DFT results

r2SCAN+rVV10 predicts that Y3GaTe6 in Cmc21, no. 36 has an average atomic basin volume of yttrium from Bader analysis of 16.9 Å3, an average atomic basin volume of gallium from Bader analysis of 18.2 Å3 and an average atomic basin volume of tellurium from Bader analysis of 42.1 Å3. r²SCAN gives Rh7Ir4Pt in P-1 an average atomic basin volume of rhodium from Bader analysis of 13.2 Å3, an average atomic basin volume of iridium from Bader analysis of 14.9 Å3 and an average atomic basin volume of platinum from Bader analysis of 15.6 Å3. r2SCAN+U predicts that Sr2UO4 in Pbam, no. 55 has an average atomic basin volume of strontium from Bader analysis of 17.1 Å3, an average atomic basin volume of uranium from Bader analysis of 17.6 Å3 and an average atomic basin volume of oxygen from Bader analysis of 15.9 Å3. r²SCAN gives Sr2Rh4IrSb3 in P-4m2, no. 115 an average atomic basin volume of strontium from Bader analysis of 18.0 Å3, an average atomic basin volume of rhodium from Bader analysis of 21.0 Å3, an average atomic basin volume of iridium from Bader analysis of 22.4 Å3 and an average atomic basin volume of antimony from Bader analysis of 23.0 Å3.